Within TM, the (100) face of SnCs2Cl2I2 [#139] (d_slab = 13.8 Å) is found to have an ionization potential of 4.65 eV.